Computed values

Within PBEsol, TaCo3 [No. 221] (at the lattice parameters of FeCo3) is found to have a K0 of 394 GPa.
MgCu3O4 [No. 156] was studied in SevenNet-0 (machine-learned potential), where its K0 equals 116 GPa.